When L12 Pd3Sc (Pm-3m) (in the LuPd3 lattice) is calculated with PBE+SOC, the mean density of states in a window of roughly ±0.2 eV centred on E_F is 0.648 states/eV per atom and the Fermi-surface average of v_F is 3.662 10⁵ m/s.
When cubic lanthanum aluminum oxide (Pm-3m) ([001]–[110] shear strain: +2.25%) is calculated with GGA-PBE (remark: doubtful), the directional harmonic mean hole mass ⟨1/m_h*⟩⁻¹ is 0.943 m0.
When the silver gold antimonide Ag3Au3Sb2 (R3m) is calculated with PBE+D3(BJ), the mean density of states in a window of roughly ±0.2 eV centred on E_F is 0.408 states/eV per atom.
We ran GGA-PBEsol on MnP-type nickel monogermanide (-3.6% (001) biaxial strain, out-of-plane dimension fixed) and found that its average nearest-neighbor distance is 2.279 angstrom, its shortest center-to-vertex distance in the Ni coordination polyhedron is 2.279 angstrom and its longest Ni–neighbour distance in the first coordination sphere is 2.729 angstrom.
When ScSbSe2Te (R3m) (uniaxial strain ε = +1.5% along [1-100]) is calculated with HSEsol, the theoretical energy band gap is 0.7 eV.
When the magnesium hafnium oxide MgHf2O5 (Cmcm) (uniaxial strain ε = -1.6% along [010]) is calculated with GGA-PBEsol, the strain energy per atom is 2.215 meV/atom and the uniaxial normal stress (compression negative) is -3.285 GPa.
When bcc elemental antimony is calculated with GGA-PBEsol, the volumetric mass density is 7.821 g/cm^3, the average nearest-neighbor distance is 3.226 angstrom, the length of lattice vector a is 3.725 angstrom and the avg. NN distance at the Sb site (10 neighbors) is 3.326 angstrom. In experiments on Sb (hexagonal, R-3m), the density is 6.69 g/cm³ (293 K).
When Hf2CSi (R-3m) is calculated with PET-OMAD-S (machine-learned potential), the enthalpy of formation is -0.8 eV per atom.